Simulation summary

compound; functional; log10 of the specific contact resistance in Ω cm²
As-on-Si defect in atomic layer 4 (site 1, next to 4 Si atoms) of the Si/amorphous Ti0.50Si0.50 junction, wide sample 1; a tunnelling model on r2SCAN (VASP, relaxed); -9.37